DFT results

Co2HfSi2 [I4/mmm], In substituting for Hf, 1 in 5 | vdW-DF-cx | electronic density of states near the Fermi level (within about 0.4 eV): 0.570 states/eV per atom
Ca2GaSi [Amm2], (010) surface, 4.4 Å film | PBEsol | work function Φ: 2.08 eV